γ-Mo4O11 (space group Pnma); DFT-r2SCAN; formation energy -2.11 eV/atom; vs expt.: Mo4O11 (mP60, P21/c): formation enthalpy = -2834 kJ/mol (single crystal, 298.15 K, derived from peritectic phase equilibrium)
CaNpBr6 (space group C2/m); r2SCAN+rVV10; formation energy -1.86 eV/atom